Calculated properties

bilayer of MoSSe (S-Mo-Se from the bottom) on MoSSe (Se-Mo-S from the bottom) midway between AbA BcB and AbA CaC stacking, registry given bottom first, anions in caps, symmetric dual-gate FET doping, electronic T = 300 K, frozen ions; rev-vdW-DF2 with spin-orbit coupling (remark: not checked against measurements); F$_{el}$ − F$_{el}$(AbA BcB) at 3×10¹³ holes per cm²: 19.09 meV per unit cell; F$_{el}$ − F$_{el}$(AbA BcB) at 1×10¹³ holes per cm²: 18.27 meV per unit cell; F$_{el}$ − F$_{el}$(AbA BcB) at 0.3×10¹³ holes per cm²: 17.91 meV per unit cell; electronic free energy relative to AbA BcB stacking with no carriers: 17.74 meV per unit cell; electronic free-energy difference ΔF from the AbA BcB configuration at 0.3×10¹³ electrons/cm²: 17.76 meV per unit cell; electronic free-energy difference ΔF from the AbA BcB configuration at 1×10¹³ electrons/cm²: 17.79 meV per unit cell